According to r²SCAN+rVV10, (La, Ta) co-doped monoclinic ZrO2 (P21/c) with 6.25% La and 6.25% Ta on the cation sites (clamped to the polar phase's (001) plane at 0% biaxial strain, in its own lowest orientation, one quasi-random Zr28La2Ta2O64 cell) (remark: not checked against measurements) has a shortest edge length of the pseudo-cubic unit cell of 5.097 Å, an intermediate axis length of the pseudocubic unit cell of 5.287 Å and a longest cell edge in the pseudocubic setting of 5.290 Å. According to r²SCAN ΔSCF on r²SCAN+rVV10 geometries, a C atom (bonded to 2 H, C and Al; C-C 1.54 Å, C-Al 2.01 Å) of intact adsorbed AlEt3 on hydroxylated monoclinic HfO2 (-111) facet with 2.3 terminal OH and 2.3 μ-OH groups per nm² (coverage 0.76 per nm²) (remark: its lab check passed, but had no case like this; a bond of the surface opens) has an E_B(C 1s) (adsorbate-free surface E_vac = 0, calibrated to one experimental line) of 288.13 eV. According to r²SCAN (VASP), Sc on In's site at the intrinsic stacking fault on (111) in InSb [F-43m] (charge 0, relative to its site in the bulk) (remark: not checked against measurements) has a segregation energy in a hexagonally stacked layer 0.5 Å from the fault centre towards the cation face of -0.070 eV, a site energy at 3.3 Å from the fault center toward the anion face (hexagonal stacking) of -0.050 eV, an E_seg (cubic stacking, 4.3 Å from the fault midplane toward the cation face) of -0.026 eV and a segregation energy E_seg (negative if favorable) in locally cubic stacking, 7.1 Å from the fault center on the anion-face side of 0.007 eV. At the optB88-vdW//rev-vdW-DF2 level, the reaction Mo(NH2)(Cp)* → MoCp(NH)* + H* on Mo/N-terminated β-Mo2N(001) (remark: this method puts whole depositions too far uphill) shows a reaction energy at infinite separation of the adsorbed species of -0.36 eV. According to r²SCAN ΔSCF on r²SCAN+rVV10 geometries, a Cl atom (in Cl3Hf; bonded to Hf; one of 3 alike) of the adsorbed product of the step N-H* + HfCl4 → N-HfCl3* + HCl on NH2-terminated α-cristobalite SiO2(101) (4.9 NH2/nm²) (coverage 0.61 per nm²) (remark: not checked against measurements; one of several forms of this termination; the surface is metastable, as it has a lower form; the product may have lower forms) has a chemical shift ΔE_b of the chlorine 2p3/2 binding energy relative to chlorine bonded to hafnium in HfCl4 vapour of -3.68 eV, an initial-state Cl 2p3/2 chemical shift referenced to Hf-bonded Cl in the free HfCl4 molecule of -2.96 eV and a Cl 2p3/2 final-state shift (screening part only) vs. Hf-bonded Cl in HfCl4(g) of -0.72 eV. At the PBEsol level, antipolar orthorhombic (Pbca) Hf0.5Zr0.5O2 with Ga on 6.25% of the cation sites, Sc on 6.25% of the cation sites and compensating vacancies on 3.12% of the O sites (stress-free, one quasi-random Hf14Zr14Ga2Sc2O62 cell) (remark: not checked against measurements) shows a calculated band gap (counting any defect levels) of 3.70 eV. According to PBEsol, a rutile cell of 8 TiO2 formula units with 2 Ti replaced with Ga and 1 O atom removed (lowest arrangement found, (101) film clamped to the lattice of MoO2, space group P1, the ideal rutile cell's axes, single domain at 0 K and fixed strain) (remark: the same calculation in r2SCAN+rVV10 missed its lab check; for one orientation of the dopants; undoped rutile TiO2 comes out much too soft) has a static relative permittivity ε_r (lowest principal value) of 47.6, a middle eigenvalue of ε_static of 56.6 and a maximum static dielectric eigenvalue ε_max of 107. At the ωB97X-D3(BJ) level, gaseous ZnCl(Me-amd)⁺ (doublet, cation of: chloro(N,N'-dimethylacetamidinato)zinc) shows a Hirshfeld charge on Zn of 0.60 e, a Hirshfeld charge on Cl of -0.25 e, a Hirshfeld charge on the N,N'-dimethylacetamidinato ligand of 0.65 e, an unpaired spin population on zinc from Hirshfeld analysis of 0.01, an unpaired spin population on chlorine from Hirshfeld analysis of 0.00 and a Hirshfeld spin population on the N,N'-dimethylacetamidinato ligand of 0.99. At the TASK on r²SCAN geometries level, Sn-substituted 4H-SiC (P63mc, 2.08% of C atoms replaced, dopant density 1.0×10²¹ cm⁻³) (periodic array of neutral dopants, site beside 4 Si (hexagonal), at the undoped r2SCAN lattice, site symmetry 3m, no spin-orbit coupling) (remark: not checked against measurements; another form is close in energy, and other methods may prefer it; the valence band edge is ill-defined) shows a dopant-induced energy shift of the lowest-lying state split from the valence-band edge of -0.235 eV, a lowest-sublevel spectral weight of the split valence band edge E_v of 69 %, an E_v(doped) − E_v(undoped) for the second-lowest sublevel of the split edge of 0.861 eV and a spectral weight of the second-lowest VBM-derived level of 26 %. According to r²SCAN + Boltzmann transport with a constant relaxation time, In3Te4 [R-3m] (r2SCAN structure) (remark: this method missed its lab check on Hall coefficients for a constant mean free path; without dispersion, so weakly bound layers or chains may lie too far apart; so anisotropic that a polycrystal's value can lie far from the mean) has a weak-field ordinary Hall coefficient at 295 K with the magnetic field along the a axis of -22.5 ×10⁻¹⁰ m³/C, a normal Hall coefficient at 295 K in a weak magnetic field parallel to c (negative for n-type conduction) of -13.6 ×10⁻¹⁰ m³/C and an ordinary ⟨R_H⟩ (295 K, B → 0, orientation average) of -19.5 ×10⁻¹⁰ m³/C. According to HSE06, LaIrIn5 [P4/mmm] (r2SCAN structure) has a ρ₀λ product along a (constant mean free path approximation) of 17.0 ×10⁻¹⁶ Ω m², a ρλ along the c axis at constant λ of 26.2 ×10⁻¹⁶ Ω m² and a ρλ product (constant mean free path, from the direction-averaged conductivity) of 19.2 ×10⁻¹⁶ Ω m². At the ωB97X-D3(BJ) level, gaseous SiCl3(OPh)⁻ (doublet, anion of: trichloro(phenoxy)silane) shows a highest Hirshfeld atomic spin density on any Cl atom of 0.19 and a Hirshfeld spin population on the phenoxo ligand of 0.03. At the HISS level, O vacancy with 2 added H atoms near the amorphous SiO2/amorphous InGaZnO4 interface (5.6 Å into the amorphous SiO2 from interface 1) (remark: one site in one model; the passivant doesn't stay bonded at the defect; includes a wider rearrangement of the stack; an unsure charge correction; not checked against measurements) shows a ΔE_pass relative to H2 molecules, E_F at mid-gap of a-InGaZnO4 (negative = exothermic) of -3.82 eV. At the harmonic transition-state theory on RPBE//rev-vdW-DF2 level, H transfer to the surface, SiHOC(CF3)(CHC(CF3)(O))* → SiOC(CF3)(CHC(CF3)(O))* + H*, on Ir(211) (remark: the saddle has no imaginary mode on a rigid slab; the saddle is mainly another motion than the bond's breaking) shows a log10 of the forward rate constant in s⁻¹ at 200 °C of 12.5, a log10 of the forward rate constant in s⁻¹ at 300 °C of 12.4, a log10 of the forward rate constant in s⁻¹ at 400 °C of 12.4 and a log10 of the site-normalized backward rate constant in s⁻¹ at unit coverages, 300 °C of 2.3. At the LAK on r²SCAN geometries level, a Ga atom (with a share of the trapped electrons; neighbours O at 1.84, 1.86 and 1.91 Å; nearest metal Zn at 2.57 Å; 1.65 Å from the defect) at an O vacancy (charge 0; the missing O was bonded to 2 Ga and 1 Zn; nearest metals Zn at 1.6 Å, Ga at 1.6 Å, Ga at 1.6 Å, Ga at 3.1 Å and Ga at 3.3 Å) in amorphous mixed oxide of indium, gallium and zinc in the atomic proportions 1:2:1 (remark: such values missed their lab check; a learned potential made the glass) shows a ⁷¹Ga quadrupole coupling C_Q (eQV_zz/h) of 17.3 MHz and an asymmetry parameter η of the electric field gradient tensor of 0.59. According to HSE06, O vacancy with 2 added H atoms near the amorphous Al2O3/amorphous InGa3Zn2O8 interface (0.3 Å into the amorphous InGa3Zn2O8 from interface 1) (remark: one site in one model; a metastable level; this method missed its lab check) has a (+1/0) charge transition level above the VBM of amorphous InGa3Zn2O8 of 1.40 eV.